Calculated properties

When TaCrMn4 (F-43m) is calculated with r2SCAN, the unscreened plasma energy of free electrons is 2.02 eV, the lowest plasmon is 16.75 eV, the sunlight absorbed by an opaque piece is 39 %, the daylight through a 10 nm film is 17 % and the mean interband ε2 from 800 to 2500 nm is 53.

We ran HSE06 on rubidium hexaiodostannate(IV) (Fm-3m, cubic) and found that its computed band gap is 0.68 eV.

We ran r2SCAN on Mn4Ta3Ti (P4/mmm, tetragonal) and found that its shear modulus is 99.8 GPa, its Young's modulus is 261 GPa, its Poisson ratio is 0.31, its density is 12.1 g/cm³, its hydrostatic bulk modulus is 226 GPa and its universal anisotropy index is 0.83.

When Cm2(CN2)3 (C2/m, monoclinic) is calculated with r2SCAN, the net moment is 0.00 μB per formula unit.

We ran r2SCAN on AlCo28 (I-43m, cubic) and found that its field gradient Vzz (Al) is 0.00 ×10²¹ V/m².

When Ti4SiN2S (P-6m2, hexagonal) is calculated with r2SCAN, the electrons per atom (filled shells, Ti 3d) is 2.7, the band centre from the Fermi level (filled shells, Ti 3d) is -3.07 eV, the electrons per atom (filled shells, Si 3p) is 2.9, the band centre from the Fermi level (filled shells, Si 3p) is -3.42 eV, the electrons per atom (filled shells, N 2p) is 4.1 and the band centre from the Fermi level (filled shells, N 2p) is -5.70 eV.

We ran r²SCAN+U on VCa4F10 (C2/m, monoclinic) and found that its mean Bader charge (Ca) is 1.69 e, its mean Bader charge (V) is 1.66 e and its mean Bader charge (F) is -0.84 e.

We ran r2SCAN on ZnCoTi4 (P4/mmm, tetragonal) (remark: metallic, and in good metals electrons carry most of the heat) and found that its bulk over shear modulus is 1.90, its longitudinal sound speed is 6.22 km/s, its transverse sound speed is 3.46 km/s, its mean sound speed is 3.85 km/s, its Debye temperature is 462 K and its minimum lattice thermal conductivity is 1.2 W/(m K).

We ran r2SCAN on C20H11Br2NO2 (P-1, triclinic) and found that its r2SCAN gap without the coupling is 1.92 eV.

We ran r2SCAN on TaHfBiO6 (P-31c, trigonal) and found that its bulk modulus is 149 GPa.

When V2GaTe4 (C2/m, monoclinic) is calculated with r²SCAN+rVV10, the net moment is 0.00 μB/atom.

We ran r²SCAN+rVV10 on C7H7BrN2S (P-1, triclinic) and found that its energy of formation is -0.05 eV/atom.

We ran r2SCAN on SrYSi3 (Cmcm) and found that its colour CIELAB (L*) is 77, its colour CIELAB (a*) is 1, its colour CIELAB (b*) is 7 and its colour CIELAB (C*) is 7.

We ran r²SCAN+rVV10 on RbKTcCl6 (P-31c) and found that its energy above hull is 93 meV/atom, its cohesive energy is 3.45 eV/atom and its density is 2.58 g/cm³.

When Ca4SrBa (P2/m, monoclinic) is calculated with r2SCAN, the computed band gap is 0.00 eV.

When Fe2ScSiC (Cmcm, orthorhombic) is calculated with r2SCAN, the elastic constant (C11) is 206 GPa, the elastic constant (C12) is 131 GPa, the elastic constant (C13) is 103 GPa, the elastic constant (C22) is 256 GPa, the elastic constant (C23) is 75.2 GPa and the elastic constant (C33) is 309 GPa.

When Na2LiCrBr6 (R3) is calculated with r²SCAN+U+rVV10, the electron mass (in the ab plane) is 9.3 m_e and the electron mass (along c) is 6.5 m_e.

We ran r²SCAN+U on Cr2O13P3 (P21/c, monoclinic) and found that its net moment is 0.06 μB/atom.

When AlPt2La (P63/mmc, hexagonal) is calculated with r2SCAN, the reflectance (450 nm) is 45 %, the reflectance (550 nm) is 38 %, the reflectance (633 nm) is 52 % and the reflectance (650 nm) is 54 %.

When Cu2Pt2Zr (C2/m, monoclinic) is calculated with r2SCAN, the states at the Fermi level is 0.46 per eV per atom.

When KSr2NpCl8 (Pmmm) is calculated with r²SCAN+rVV10 shifted to the HSE06 gap, the refractive index at long wavelengths is 1.70, the electronic permittivity is 2.87, the refractive index at 589 nm is 1.72, the birefringence at long wavelengths is 0.014, the birefringence at 589 nm is 0.016 and the Abbe number is 49.

We ran r2SCAN on Zr5Sc (Cmmm, orthorhombic) and found that its states at the Fermi level is 1.49 per eV per atom.

We ran r²SCAN+rVV10 shifted to the HSE06 gap on Se (Cc) and found that its refractive index at long wavelengths is 2.49, its electronic permittivity is 6.18, its refractive index at 589 nm is 2.88, its birefringence at long wavelengths is 0.287, its birefringence at 589 nm is 0.541 and its onset of direct absorption at 1 per μm is 2.40 eV. Experimentally, Se (amorphous) has a refractive index of 2.46 and an electronic permittivity of 6.6 (298 K). Experimentally, Se (trigonal, P3121) has a size of the birefringence of 1.04.

We ran r2SCAN on AuSc4C2P (P-6m2, hexagonal) and found that its mean Bader basin volume (Sc) is 10.2 Å³, its mean Bader basin volume (Au) is 28.2 Å³, its mean Bader basin volume (C) is 18.4 Å³ and its mean Bader basin volume (P) is 24.9 Å³.